DFT results

monoclinic hafnium oxide, complex formed by a substitutional C impurity at the O site and a substitutional Sc impurity at the Hf site, charge 0, spin 1/2, on the O site with 3 Hf at a mean 2.08 Å, about C1 symmetry, nucleus: O with 4 Hf at 2.16 to 2.24 Å, 2.64 Å from the atom with the most spin / HSE06 / principal ¹⁷O hyperfine value (smallest in size) -9.27 MHz / principal ¹⁷O hyperfine value (middle in size) -9.44 MHz / principal ¹⁷O hyperfine value (largest in size) -23.7 MHz / core-polarization part of the isotropic ¹⁷O hyperfine coupling 3.56 MHz
α-alumina (R-3c, no. 167), Rh interstitial, charge +1, spin 1, about S6 symmetry, nucleus: O with 4 Al at 1.88 to 2.09 Å and 1 Rh at 2.15 Å, 2.15 Å from the atom with the most spin, mean of 6 alike / HSE06 / principal ¹⁷O hyperfine value (smallest in size) -25.8 MHz / principal ¹⁷O hyperfine value (middle in size) -25.9 MHz / principal ¹⁷O hyperfine value (largest in size) -48.9 MHz / core-polarization part of the isotropic ¹⁷O hyperfine coupling 5.36 MHz